First-principles data

* RhZrSbSe5 (C2/m): r2SCAN+rVV10 cell volume per atom 24.1 A^3/atom
* Mg2NiP2 (C2/m, no. 12): r2SCAN+rVV10 cell volume per atom 16.4 A^3/atom